DFT results

With r2SCAN meta-GGA, we obtain for ordered Mg0.75Zn0.25Se (P-43m) a bulk modulus of 53 GPa.
Calculations on double perovskite La2NiOsO6 with r2SCAN meta-GGA yield a bulk modulus of 170 GPa.
Calculations on CuGa5O8 (F-43m) with r2SCAN+rVV10 yield a bulk modulus of 193 GPa.
Calculations on PrRhI (P-3m1) with r2SCAN+D4 yield a bulk modulus of 35 GPa.
Calculations on ZrFe4Al (F-43m) with r2SCAN meta-GGA yield a bulk modulus of 132 GPa.
With r2SCAN meta-GGA, we obtain for CsY2CuS4 (Cmcm) a bulk modulus of 58 GPa.
Calculations on Sc2Hf3N4 (Immm) with r2SCAN meta-GGA yield a bulk modulus of 215 GPa.
With r2SCAN meta-GGA, we obtain for ordered W0.5Mo0.5O3 (Amm2) a bulk modulus of 130 GPa.